At the PBEsol level, the band of the skeletal bend at N bonded to two C and Mo (mixed with the skeletal bend at Mo bonded to three N and O; torsion of CH3 bonded to N; one mode per cell) at the reacting site before the step O-Mo(NMe2)3* → O-MoH(NMe2)2* + MeN=CH2 (earlier: Mo(NMe2)4 binds at O-H and loses NMe2 as HNMe2) on Q³ α-cristobalite SiO<sub>2</sub>(101) surface (4.9 SiOH nm⁻²) (lateral cell size 1.6 nm²) (remark: not checked against measurements; less sure, as it couples to atoms that were held) shows an IR intensity per cell with the field normal to the surface of 3.0 km/mol. At the r2SCAN+rVV10 level, the etch step *Hf + *OH + HF(g) + HF(g) → *Hf-F + HF(g) + H2O(g) (HF turning OH into H2O, with a second HF as the proton's relay) on hydroxylated monoclinic HfO2(-111), with 2.3 terminal OH and 2.3 bridging OH per nm² (1.31 nm² cell) shows a ΔZPE of reaction (separated reactants → separated products) of 0.00 eV. According to r2SCAN, the H<sub>i</sub>–Mg<sub>B</sub> pair in c-BN (charge 0, nearly C3v symmetry, local vibrational mode: the only one, mainly a stretch of N-H) has a fractional contribution of the defect's hydrogen atom to the kinetic energy of the mode of 0.94, a fraction of the mode's kinetic energy on one N atom 0.99 Å from the defect H atom of 0.06 and a vibration angle of the defect's H atom from a ⟨111⟩ direction of 0 degrees. According to HISS, an O vacancy with 2 N in place of 2 O beside it near the interface of SiO2 on the polar faces of GaN (0.7 Å inside the a-SiO<sub>2</sub> layer, measured from interface 1 with the Ga-face (0001) of GaN) (remark: one site in one model; the defect moves or rebonds away from this site; includes a wider rearrangement of the stack; the same calculation in HSE06 missed its lab check) has a Fermi level position above the GaN VBM where the stable charge state changes between +1 and 0 of 1.65 eV and a Fermi level position above the GaN VBM where the stable charge state changes between 0 and -1 of 3.91 eV. According to rev-vdW-DF2//r2SCAN+rVV10, the reaction O-H* + Ti(NMe2)4 → O-Ti(NMe2)3* + HNMe2 (first ligand exchange) on GaN(0001):OH/H<sub>2</sub>O (3:1 over the surface Ga atoms) (1.05 nm² slab cell) (remark: r2SCAN+rVV10 missed its lab check on barriers; a higher saddle may lie on the way; includes a rearrangement after desorption; other bonds change too; the polar slab has an unscreened field; the saddle covers only a later part of the step; the saddle may be that of another motion) has an overall reaction barrier, maximum energy rise from any state to a subsequent state, including product desorption of 0.06 eV. At the TASK level, interstitial O near the interface of Al2O3 on Al0.25Ga0.75N(0001) (0.5 Å into the Al0.25Ga0.75N from interface 1, the Ga face, (0001), of Al0.25Ga0.75N against Al2O3, bonded to 1 Al + 3 Ga at charge +2, bonded to 1 Al + 2 Ga at charge -2) (remark: one site in one model; shallow levels aren't counted; includes a wider rearrangement of the stack; the defect moves or rebonds away from this site; its depth differs with its charge) shows a stable charge state at the VBM of Al<sub>0.25</sub>Ga<sub>0.75</sub>N of 2 e and a lowest-energy charge state with the Fermi level at the Al<sub>0.25</sub>Ga<sub>0.75</sub>N CBM of -2 e. According to optB86b-vdW on r2SCAN geometries, a neutral V<sub>Si</sub> center in RuSi [No. 221] (element-rich limits at μ<sub>i</sub> = μ<sub>i</sub>(pure element) or where a vacancy formation energy reaches zero, other compounds neglected) (remark: not checked against measurements) has a formation energy under Ru-rich conditions of 0.00 eV and a formation energy under Si-rich conditions of 0.60 eV. According to BEEF-vdW on rev-vdW-DF2 geometries, an ordered monolayer of C6H6O (R-OH → RO* + ½ H2, R = phenyl) on pristine (110) facet of W (surface density 4.04 molecules per nm², 2 in each cell) (remark: this kind of calculation missed its lab check; such changes were mostly too negative; a ring has leant over, and binds through its carbons) has a WF shift vs. uncoated substrate of -1.08 eV.